Calculated properties

- overall reaction HfF4(g) + 8 SiH3Cl(g) = HfSi2(s) + 4 SiCl2(g) + 2 SiF2(g) + 12 H2(g): rev-vdW-DF2 (remark: this method missed its lab check, putting depositions too far uphill) ΔE_elec of reaction 7.33 eV, ΔrG at 200 °C, pi = 1 bar for every gas 1.53 eV, ΔrG at 300 °C, pi = 1 bar for every gas 0.46 eV, ΔrG at 400 °C, pi = 1 bar for every gas -0.63 eV
- reaction Pt(CH3)3Cp(g) + CH3CH(CH3)OH(g) → Pt(s) + CH3C(CH3)O(g) + 4 C2H2(g) + 4 H2(g): rev-vdW-DF2 (remark: this method missed its lab check, putting depositions too far uphill) ΔE_elec of reaction 9.41 eV, ΔrG at 200 °C, pi = 1 bar for every gas 3.58 eV, ΔrG at 300 °C, pi = 1 bar for every gas 2.60 eV, ΔrG at 400 °C, pi = 1 bar for every gas 1.61 eV
- reaction Ru(tmm)(CO)3(g) + Al(C2H5)3(g) → RuAl(s) + 5/2 CH3CCH(g) + 5/4 C2H4(g) + 3 CO(g) + 3 H2(g), tmm: trimethylenemethane: rev-vdW-DF2 (remark: this method missed its lab check, putting depositions too far uphill) ΔE_elec of reaction 7.35 eV, ΔrG at 200 °C, pi = 1 bar for every gas 1.24 eV, ΔrG at 300 °C, pi = 1 bar for every gas 0.16 eV, ΔrG at 400 °C, pi = 1 bar for every gas -0.91 eV
- reaction Ru(CH3)Cp(CO)2(g) + 23/4 NH3(g) → Ru(s) + 23/4 HCN(g) + 2 CO(g) + 37/4 H2(g) + 1/4 CH4(g): RPBE//rev-vdW-DF2 (remark: this method missed its lab check, putting depositions too far uphill) ΔE_elec of reaction 12.60 eV, ΔrG at 200 °C, pi = 1 bar for every gas 3.63 eV, ΔrG at 300 °C, pi = 1 bar for every gas 2.23 eV, ΔrG at 400 °C, pi = 1 bar for every gas 0.81 eV
- reaction CoCp2(g) + Si2H6(g) → CoSi2(s) + 5 C2H2(g) + 3 H2(g): rev-vdW-DF2 (remark: this method missed its lab check, putting depositions too far uphill) ΔE_elec of reaction 8.24 eV, ΔrG at 200 °C, pi = 1 bar for every gas 3.65 eV, ΔrG at 300 °C, pi = 1 bar for every gas 2.80 eV, ΔrG at 400 °C, pi = 1 bar for every gas 1.94 eV
- reaction Cu(P(CH3)3)Cp(g) + 1/3 NH3(g) → Cu(s) + CpH(g) + P(CH3)3(g) + 1/6 N2(g): rev-vdW-DF2 (remark: this method missed its lab check, putting depositions too far uphill) ΔE_elec of reaction -0.08 eV, ΔrG at 200 °C, pi = 1 bar for every gas -0.66 eV, ΔrG at 300 °C, pi = 1 bar for every gas -0.76 eV, ΔrG at 400 °C, pi = 1 bar for every gas -0.86 eV
- reaction 7/2 [Al(N(CH3)2)3]2(g) + ZrBr4(g) → ZrAl3(s) + 4 Al(N(CH3)2)2Br(g) + 13 CH3NCH2(g) + 13/2 H2(g): RPBE//rev-vdW-DF2 (remark: this method missed its lab check, putting depositions too far uphill) ΔE_elec of reaction 17.35 eV, ΔrG at 200 °C, pi = 1 bar for every gas 0.18 eV, ΔrG at 300 °C, pi = 1 bar for every gas -2.87 eV, ΔrG at 400 °C, pi = 1 bar for every gas -5.94 eV
- Mo(C6H6)2/N2H4 process for Mo, Mo(C6H6)2(g) + 18 N2H4(g) → Mo(s) + 12 HCN(g) + 24 NH3(g): optB88-vdW//rev-vdW-DF2 (remark: this method missed its lab check, putting depositions too far uphill) ΔE_elec of reaction -10.87 eV, ΔrG at 200 °C, pi = 1 bar for every gas -25.61 eV, ΔrG at 300 °C, pi = 1 bar for every gas -28.29 eV, ΔrG at 400 °C, pi = 1 bar for every gas -30.99 eV
- the reaction Sc(Me-amd)Cp2(g) + 5/2 [AlI3]2(g) + 6 H2(g) → Al3Sc(s) + 2 AlCp(g) + CH3NCCH2(g) + HCN(g) + 15 HI(g), Me-amd: N,N'-dimethylacetamidinate: r2SCAN+rVV10//rev-vdW-DF2 (remark: this method missed its lab check, putting depositions too far uphill) ΔE_elec of reaction 25.53 eV, ΔrG at 200 °C, pi = 1 bar for every gas 17.67 eV, ΔrG at 300 °C, pi = 1 bar for every gas 16.25 eV, ΔrG at 400 °C, pi = 1 bar for every gas 14.86 eV
- the reaction 8 AlH3(N(CH3)3)(g) + 1/2 [RuCl4]2(g) → RuAl6(s) + 2 AlHCl2(g) + 8 N(CH3)3(g) + 11 H2(g): rev-vdW-DF2 (remark: this method missed its lab check, putting depositions too far uphill) ΔE_elec of reaction -6.77 eV, ΔrG at 200 °C, pi = 1 bar for every gas -14.64 eV, ΔrG at 300 °C, pi = 1 bar for every gas -16.15 eV, ΔrG at 400 °C, pi = 1 bar for every gas -17.68 eV
- reaction 2 WOF4(g) + B2H6(g) → W(s) + WO2F2(g) + 2 BF3(g) + 3 H2(g): RPBE//rev-vdW-DF2 (remark: this method missed its lab check, putting depositions too far uphill) ΔE_elec of reaction -2.52 eV, ΔrG at 200 °C, pi = 1 bar for every gas -4.56 eV, ΔrG at 300 °C, pi = 1 bar for every gas -4.92 eV, ΔrG at 400 °C, pi = 1 bar for every gas -5.29 eV
- reaction 3 Al(C2H5)3(g) + 2 Ni(CO)4(g) → Ni2Al3(s) + 9 C2H4(g) + 8 CO(g) + 9/2 H2(g): RPBE//rev-vdW-DF2 (remark: this method missed its lab check, putting depositions too far uphill) ΔE_elec of reaction 9.27 eV, ΔrG at 200 °C, pi = 1 bar for every gas -2.58 eV, ΔrG at 300 °C, pi = 1 bar for every gas -4.71 eV, ΔrG at 400 °C, pi = 1 bar for every gas -6.81 eV
- the reaction Sc(acac)3(g) + SiH3N(CH3)2(g) → ScSi(s) + 9/4 CH3C(O)CHCCH2(g) + CH3NCH2(g) + 15/4 CO(g) + 23/4 H2(g), acac: acetylacetonate: optB88-vdW//rev-vdW-DF2 (remark: this method missed its lab check, putting depositions too far uphill) ΔE_elec of reaction 16.17 eV, ΔrG at 200 °C, pi = 1 bar for every gas 7.11 eV, ΔrG at 300 °C, pi = 1 bar for every gas 5.53 eV, ΔrG at 400 °C, pi = 1 bar for every gas 3.95 eV
- reaction Cu(P(CH3)3)(acac)(g) + 7 AlH(CH3)2(g) → CuAl2(s) + Al(acac)(CH3)2(g) + 4 Al(CH3)3(g) + P(CH3)3(g) + 7/2 H2(g), acac: acetylacetonate: r2SCAN+rVV10//rev-vdW-DF2 (remark: this method missed its lab check, putting depositions too far uphill) ΔE_elec of reaction -6.48 eV, ΔrG at 200 °C, pi = 1 bar for every gas -6.40 eV, ΔrG at 300 °C, pi = 1 bar for every gas -6.42 eV, ΔrG at 400 °C, pi = 1 bar for every gas -6.43 eV
- reaction 5 MoOCl4(g) + 4 Si2Cl6(g) + 17 H2(g) → Mo5Si3(s) + 5 SiCl4(g) + 24 HCl(g) + 5 H2O(g): optB88-vdW//rev-vdW-DF2 (remark: this method missed its lab check, putting depositions too far uphill) ΔE_elec of reaction 6.14 eV, ΔrG at 200 °C, pi = 1 bar for every gas 1.06 eV, ΔrG at 300 °C, pi = 1 bar for every gas -0.15 eV, ΔrG at 400 °C, pi = 1 bar for every gas -1.32 eV
- reaction NiCl2(g) + SiH(CH3)3(g) → Ni(s) + SiCl(CH3)3(g) + HCl(g): optB88-vdW//rev-vdW-DF2 (remark: this method missed its lab check, putting depositions too far uphill) ΔE_elec of reaction -2.33 eV, ΔrG at 200 °C, pi = 1 bar for every gas -2.12 eV, ΔrG at 300 °C, pi = 1 bar for every gas -2.08 eV, ΔrG at 400 °C, pi = 1 bar for every gas -2.03 eV